With DFT (r2SCAN), we obtain for Co₂Zr₃Si₄ (C2/m) a density of states within about 0.4 eV of the Fermi level of 0.566 states/eV per atom. Calculations on the Ag(Pt) defect (next to 10 Pt and 2 W) in WPt₈ (I4/mmm) (sublattice concentration 1/24) with GAM yield a density of states within about 0.4 eV of the Fermi level of 0.795 states/eV per atom. Calculations on the Ta(In) defect in PdIn (Pm3̄m) (sublattice concentration 1/16) with BEEF-vdW yield a density of states within about 0.4 eV of the Fermi level of 0.464 states/eV per atom. With DFT (PBEsol), we obtain for In substituting for Mn in Heusler MnCo2Si (Fm-3m) (1 in 8) a density of states within about 0.4 eV of the Fermi level of 0.403 states/eV per atom, a net spin moment of the cell of 36 μB and a largest spin moment on one atom of 2.955 μB. With vdW-DF3-opt2, we obtain for RuCu₂Al₃ (P4/mmm) (remark: doubtful) a density of states within about 0.4 eV of the Fermi level of 0.233 states/eV per atom. Calculations on the neutral V(Pt) defect in RuPtGa₂ (P4/mmm) (32-site supercell) with mBEEF yield a density of states within about 0.4 eV of the Fermi level of 0.299 states/eV per atom. Calculations on the neutral V(Ta) defect (site 1 of 2) in Ta₂WSe₂Te₄ (P3m1) (36-site supercell) with r2SCAN+rVV10 (remark: doubtful: the cells may differ in a second way, such as a distortion that only some of them made, so their differences needn't come from the stated change) yield a density of states within about 0.4 eV of the Fermi level of 0.399 states/eV per atom. Calculations on Y₆Ag₆Al₁₅Ge (P1) with optB86b-vdW yield a density of states within about 0.4 eV of the Fermi level of 0.389 states/eV per atom. Calculations on Co6HfSi4 (P-6m2) with DFT (r2SCAN) yield a density of states within about 0.4 eV of the Fermi level of 0.580 states/eV per atom. With r2SCAN+rVV10, we obtain for the neutral V(Si) defect in CaAl₂Si₂ (P6₃/mmc) (30-site supercell) a density of states within about 0.4 eV of the Fermi level of 0.223 states/eV per atom. Calculations on Ca substituting for Lu in LuCuSi (P63/mmc) (1 in 8) with hybrid DFT (HSE06) yield a density of states within about 0.4 eV of the Fermi level of 0.169 states/eV per atom. With DFT (r2SCAN), we obtain for the neutral V(Zn) defect in Pd₆ZnBi (P4/mmm) (32-site supercell) a density of states within about 0.4 eV of the Fermi level of 0.701 states/eV per atom. Calculations on Sc substituting for Al (6-fold site) in δ-Al3Ni2 (P-3m1) (1 in 18) with SCAN yield a density of states within about 0.4 eV of the Fermi level of 0.294 states/eV per atom. Calculations on the neutral V(Hf) defect (site 1 of 7) in Hf₇TaC₆N₂ (Cm) (48-site supercell) with DFT (PBEsol) yield a density of states within about 0.4 eV of the Fermi level of 0.194 states/eV per atom. With DFT (r2SCAN), we obtain for Ga₁₂Al₆O₂N₁₃As₃ (Cm) (near configuration) a density of states within about 0.4 eV of the Fermi level of 0.076 states/eV per atom. With HSE12s, we obtain for the Pd(Rh) defect in Mg₃TiRh₄ (P4/mmm) (sublattice concentration 1/16) a density of states within about 0.4 eV of the Fermi level of 0.286 states/eV per atom. With WC, we obtain for the neutral V(Y) defect (17-fold site) in Y₃Zn₉Al₂ (C2/m) (28-site supercell) a density of states within about 0.4 eV of the Fermi level of 0.496 states/eV per atom. Calculations on Zr substituting for Nb in 1T-NbSe2 (P-3m1) (25% Zr) with DFT (LDA) yield a density of states within about 0.4 eV of the Fermi level of 0.561 states/eV per atom. Calculations on RhAg₈ (I4/mmm) with DFT (PBEsol) yield a density of states within about 0.4 eV of the Fermi level of 0.459 states/eV per atom. With SCAN+rVV10, we obtain for the neutral Scᵢ defect in Sc₂TiGa₉ (P4/mmm) (24-site supercell) a density of states within about 0.4 eV of the Fermi level of 0.390 states/eV per atom. Calculations on the neutral V(Bi) defect (6-fold site) in Bi₅S₈ (F4̄3m) (26-site supercell) with hybrid DFT (HSE06) yield a density of states within about 0.4 eV of the Fermi level of 0.421 states/eV per atom. With DFT (PBEsol), we obtain for the Sb(Ru) defect in orthorhombic RuB₂ (sublattice concentration 1/8) a density of states within about 0.4 eV of the Fermi level of 0.327 states/eV per atom. Calculations on a neutral Ge vacancy (site 1 of 3) in Pd2Ni12Ge7 (P-6) (42-atom cell) with vdW-DF3-opt2 yield a density of states within about 0.4 eV of the Fermi level of 0.589 states/eV per atom. With r2SCAN+SOC, we obtain for La₂Ir₄AlSn₃ (P4̄m2) a density of states within about 0.4 eV of the Fermi level of 0.570 states/eV per atom.